{"compound": "Cr4NiGaS8 (chromium nickel gallium sulfide)", "space_group": "F-43m, No. 216", "method": "PBEsol+DMFT", "long-time d-shell moment in the paramagnet (maximum over sites) [μB]": 2.974, "largest instantaneous d-shell magnetic moment [μB]": 3.226}
{"compound": "MoSi2 (molybdenum silicide)", "space_group": "P6_422, No. 181", "system": "on the lattice of TaSi2", "method": "PBEsol+DMFT", "long-time d-shell moment in the paramagnet (maximum over sites) [μB]": 0.055, "largest instantaneous d-shell magnetic moment [μB]": 1.699}
{"compound": "Co-Ni compound Co3Ni", "space_group": "P-6m2, No. 187", "system": "at 8 GPa", "method": "PBEsol+DMFT", "long-time d-shell moment in the paramagnet (maximum over sites) [μB]": 0.684, "largest instantaneous d-shell magnetic moment [μB]": 1.581, "QP mass enhancement": 1.984}
{"compound": "TiMoAs2 (titanium molybdenum arsenide)", "space_group": "Pmc2_1, No. 26", "method": "PBEsol+DMFT", "long-time d-shell moment in the paramagnet (maximum over sites) [μB]": 0.068, "largest instantaneous d-shell magnetic moment [μB]": 1.747, "QP mass enhancement": 1.135}